- a single Ir adatom on Os(0001): r2SCAN+rVV10 nearest-neighbour distance to Os at the saddle point for the most facile hop 2.39 angstrom, Δz from the clean surface's topmost atom, at the saddle point of the hop with the lowest activation energy 1.90 angstrom, Bader charge at the transition state of the lowest-barrier hop -0.29 e, adatom local spin magnetic moment, magnitude, by Hirshfeld analysis at the saddle of the minimum-barrier hop 0.78 μB